Simulation summary

* Y2MgPdO6 (P21/c): r2SCAN shifted to the HSE06 gap refractive index at 589 nm (at 54° from c) 2.29, refractive index at 589 nm (at 19° from a) 2.31, refractive index at 589 nm (along b) 2.34
* Y(NH3)5(BH4)3 (P63): r2SCAN+rVV10 shifted to the HSE06 gap refractive index at 589 nm (across c) 1.54, refractive index at 589 nm (along c) 1.52
* KCeF5 (Immm): r2SCAN shifted to the HSE06 gap refractive index at 589 nm (along a) 1.37, refractive index at 589 nm (along b) 1.44, refractive index at 589 nm (along c) 1.45
* Pu2O2(CN2) (P-3m1): r2SCAN shifted to the HSE06 gap refractive index at 589 nm (across c) 2.21, refractive index at 589 nm (along c) 2.34